Pd-Au compound PdAu8, (110) film, parent-cubic {100} orientation, thickness of about 12 Å, with replacement of the outermost gold by platinum / SOGGA / workfunction: 5.81 eV
Zr3AuC (Cmcm), (110) surface, 12.9 Å film / AM05 / workfunction: 2.44 eV
trigonal VTi3C2Sb2(11-20) surface (P3m1), 8.0 Å thick film / r2SCAN+SOC / workfunction: 4.15 eV
tetragonal SrMnSb2 (strontium manganese antimonide) (P4/nmm), (100) slab, 8.7 Å thick film / SCAN+rVV10 (remark: not the ground state; doubtful) / workfunction: 3.63 eV
hexagonal La6AlSb2 (lanthanum aluminum antimonide) (P-62m), (10-10) slab, 7.3 Å thick film / r2SCAN+D3(BJ) / workfunction: 2.64 eV
PtGaSi (platinum gallium silicide), (101) film, thickness ≈ 10 Å, indices referred to the ordered cell, Sn substituted for the outermost Ga / r2SCAN / workfunction: 4.53 eV
ZrW4Mo5 (P4/mmm), (101) surface, 6.2 Å film / HISS / workfunction: 3.80 eV
FePd2O6 (iron palladium oxide), V_Fe⁰ in a sheet, supercell of 36 atoms / r2SCAN+rVV10 / workfunction: 7.47 eV
monoclinic Au-Ni-Sn compound AuNi3Sn3(010) surface (Cm), 8.0 Å thick film / EV93 / workfunction: 3.95 eV
tetragonal Ti-Ag-Al compound TiAgAl2(100) surface (I-4m2), 9.7 Å thick film / HSE12 / workfunction: 4.18 eV
tetragonal Ca-Au-Zn compound CaAuZn3(100) surface (I4mm), 8.1 Å thick film / r2SCAN / workfunction: 3.58 eV
Ru-Ir-Co compound RuIr3Co, (001) film, thickness ≈ 10 Å, indices referred to the ordered cell, Ni substituted for the outermost Ir / HSEsol (remark: doubtful) / workfunction: 4.59 eV